First-principles data

Q: What does HSE06+D3 give for B2 YRh (space group Pm-3m)?
A: The spin moment of rhodium is 0.00 μ_B.

Task: estimate the optB86b-vdW result for Heusler Rh2MnGe (space group Fm-3m).
Answer: spin moment of rhodium 0.00 μ_B and spin moment of manganese 3.50 μ_B

Q: What does PBE+D3 give for pyrite-type RhSe2?
A: The spin moment of rhodium is 0.00 μ_B.

Task: estimate the r²SCAN+rVV10 result for L21 Rh2MnSn.
Answer: spin moment of rhodium 0.52 μ_B and spin moment of manganese 3.99 μ_B

Q: What does r²SCAN+D4 give for orthorhombic Rh2Si (space group Pnma)?
A: The spin moment of rhodium is 0.00 μ_B.

Task: estimate the rev-vdW-DF2 result for cubic HoRh (space group Pm-3m) (remark: 4f moments left out).
Answer: spin moment of rhodium 0.00 μ_B

Q: What does B3LYP give for tetragonal Heusler Rh2FeSn?
A: The spin moment of rhodium is 0.44 μ_B and the spin moment of iron is 3.51 μ_B.